Calculated properties

1. Tl2Bi2MgTe5 (P3m1): r²SCAN volume 36 Å³/atom
2. La3ThPt3 (R-3c): r²SCAN volume 28 Å³/atom
3. Li4Tl (I4/m): r²SCAN density 4.13 g/cm³, energy above competing phases 5 meV/atom, cohesive energy 1.90 eV/atom, states at Fermi level 0.31 per eV per atom
4. PtIn2 (Fm-3m): r2SCAN+rVV10 magnetic moment 0.0 μB/atom
5. double perovskite Ba2MgUO6: HSE06 calculated least direct gap 3.95 eV
6. MgCd(SCN)4 (P2_1): DD-r2SCANH with spin-orbit coupling calculated band gap 7.5 eV
7. KIBr4 (I4/mcm): r2SCAN+rVV10 calculated band gap 2.0 eV
8. CaPdAs (I41md): PBEsol volume 21 Å³/atom
9. BiPdTe (P-3m1): LDA formation energy -0.3 eV/atom
10. Li11Si6As5Te22 (P1): HSE06 calculated band gap 1.7 eV
11. As2Te2S (R-3m), temperature: 600, doping: 20: r²SCAN conductivity mass with 10²⁰ electrons per cm³ at 600 K 0.21 mₑ, complexity factor with 10²⁰ electrons per cm³ at 600 K 17.6, peak power factor with electrons at 600 K for 10 fs along the best axis 131.4 μW/(cm K²), ratio of the best axis's peak power factor with electrons at 600 K to the worst axis's at that doping 1.9, conductivity mass with 10²⁰ holes per cm³ at 600 K 0.33 mₑ, complexity factor with 10²⁰ holes per cm³ at 600 K 10.2
12. LiBa2Sb3 (I4mm): r2SCAN+rVV10 density 5.64 g/cm³, energy above competing phases 94 meV/atom, cohesive energy 3.36 eV/atom, states at Fermi level 0.44 per eV per atom
13. CsPd4SiP2 (P4/mmm): r²SCAN density 6.62 g/cm³, cohesive energy 4.10 eV/atom, states at Fermi level 0.48 per eV per atom
14. Li2AgSn2 (I41/amd): r²SCAN width of the hyperbolic range of photon energy 0.00 eV, chroma C* 14, lightness L* 65, redness a* 8, yellowness b* -11, least plasma energy over polarisations 3.85 eV
15. K4B10O15(OH)4 (C2/c): r²SCAN formation energy -2.3 eV/atom
16. MgSnP2 (I-42d): G0W0@r2SCAN (with r2SCAN's spin-orbit coupling added) calculated least direct gap by G0W0 with spin-orbit coupling 2.29 eV, calculated excess of the least direct gap over the band gap by G0W0 with spin-orbit coupling 0.00 eV
17. Y2In4O9 (P-3c1): r²SCAN calculated least direct gap 2.93 eV
18. ZnInGa3 (I4mm): r2SCAN with the coupling to phonons Sommerfeld coefficient γ in r2SCAN 7.32 mJ/(mol K²)
19. LiHfCu4 (F-43m): r²SCAN magnetic moment 0.0 μB/atom
20. Li5Si (P6/mmm): r²SCAN states at Fermi level 0.409 per eV per atom
21. RbLiBeF4 (P63): r2SCAN+rVV10 volume 14 Å³/atom
22. α-SnSe: r²SCAN electron effective mass 0.20 m_e
23. LiCoNiAl4 (P4/mmm): r²SCAN volume 13 Å³/atom
24. Mg2IrH4 (C2/m): r2SCAN with the coupling to phonons Sommerfeld coefficient γ in r2SCAN 2.94 mJ/(mol K²)